Task: estimate the r²SCAN result for orthorhombic LaNiIn2 (space group Cmcm).
Answer: CIE L* 78, CIELAB a* -1, CIELAB yellow-blue coordinate b* 2 and chroma C* 2

Q: What does r2SCAN+rVV10 shifted to the HSE06 gap give for Bi3AsTe3S3 (space group R3m)?
A: The refractive index in the long-wavelength limit is 4.61, the electronic part of the relative permittivity (εel) is 21.2, the 589 nm refractive index is 6.30, the Δn(λ → ∞) is 0.371, the birefringence value (Δn) at λ = 589 nm is 1.564 and the photon energy at which the direct absorption coefficient reaches 1 μm⁻¹ is 0.46 eV.

Q: What does HSE give for orthorhombic BaSnSi2O6 (space group Cmcm)?
A: The computed Eg is 4.65 eV.

Task: estimate the HSE result for monoclinic Ba6Ga2O (space group P2_1/c).
Answer: largest sphere-integrated Ga moment magnitude 0.18 μ_B

Q: What does r²SCAN give for orthorhombic Pd5Pt4Zn (space group Pmmm)?
A: The net magnetization is 0.084 T and the P(EF) is -13 %.

Task: estimate the r2SCAN+rVV10 result for Rb2CuMnS4 (space group Fddd).
Answer: mean atoms-in-molecules (AIM) charge on Rb 0.83 e, mean atoms-in-molecules (AIM) charge on Cu 0.55 e, mean atoms-in-molecules (AIM) charge on Mn 1.16 e and mean atoms-in-molecules (AIM) charge on S -0.85 e

Task: estimate the r2SCAN+rVV10 result for rhombohedral Cu3Pt3Te8 (space group R-3m).
Answer: C_abs/V of a small sphere in water (400–700 nm) 19 μm²/μm³ and C_abs/V of a small sphere in water (700–1350 nm) 5.6 μm²/μm³

Q: What does HSE give for monoclinic Sr8Ge3N4 (space group Cc)?
A: The computed Eg is 0.82 eV.

Q: What does r²SCAN give for SrMg2WN4 (space group Pmn21)?
A: The second-order elastic constant C11 is 192 GPa, the second-order elastic constant C12 is 110 GPa, the second-order elastic constant C13 is 92.9 GPa, the second-order elastic constant C22 is 128 GPa, the second-order elastic constant C23 is 52.8 GPa and the second-order elastic constant C33 is 177 GPa.

Task: estimate the r2SCAN+rVV10 result for rhombohedral Y8As3PTe3 (space group R-3m).
Answer: reflectance (λ = 450 nm) 31 %, reflectance (λ = 550 nm) 22 %, reflectance (λ = 633 nm) 26 % and reflectance (λ = 650 nm) 26 %

Task: estimate the r2SCAN+rVV10 result for tetragonal RbTcO2F4 (space group P-42_1m).
Answer: formation energy relative to the convex hull 12 meV atom⁻¹, E_coh 4.33 eV atom⁻¹ and D_calc 3.22 g/cc

Q: What does r2SCAN+U shifted to the HSE06 gap give for monoclinic Li3Mn4O8 (space group C2/m)?
A: The refractive index in the long-wavelength limit is 2.13, the electronic part of the relative permittivity (εel) is 4.54, the 589 nm refractive index is 2.22, the Δn(λ → ∞) is 0.393, the birefringence value (Δn) at λ = 589 nm is 0.452 and the Abbe's number is 15.